Calculated properties

When RhLuO3 perovskite is calculated with r²SCAN, the shear modulus G is 77 GPa and the E is 206 GPa.
When Bi2MnZr4 in I4/mcm, No. 140 is calculated with r²SCAN, the largest site-resolved magnetic moment is 2.65 μB, the magnetic polarization J is 0.00 T, the spin polarization ratio at the Fermi energy (absolute value) is 0.00 % and the energetic preference for ferromagnetism over the lowest-lying alternative ordering is -25 meV per magnetic atom.